[HSE06 ΔSCF on r2SCAN geometries] amorphous InGaZnO4, Zn atom (with a share of the trapped electrons; neighbours O at 2.03, 2.04 and 2.13 Å; nearest metal Ga at 2.56 Å; 1.8 Å from the defect) at an O vacancy (charge 0; the missing O was bonded to 1 In, 1 Ga and 1 Zn; nearest metals Ga at 1.7 Å, Zn at 1.8 Å, In at 2.4 Å, Zn at 3.2 Å and In at 3.4 Å) (remark: not checked against measurements; a learned potential made the glass): Zn 2p core-level shift (CLS) from the mean Zn binding energy in the pristine film = -0.22 eV